Computed values

At the rev-vdW-DF2 level, CH2CH(CH)O adsorbed on Mo(321) shows a shortest adsorbate-to-substrate C–Mo bond distance of 2.23 Å, a shortest adsorbate-to-substrate O–Mo bond distance of 2.10 Å, a max. C-H bond length (adsorbate) of 1.12 Å, a longest C-C bond length in the adsorbate of 1.54 Å and a d(C–O) in the adsorbate of 1.47 Å.